| compound | symmetry | functional | cell volume per atom [Å³/atom] |
|---|---|---|---|
| Na2SrCl4 | Cmcm | DFT-r2SCAN | 24.9 |
| Cu2ZnSiTe2S2 | P1 | r²SCAN+rVV10 | 21.6 |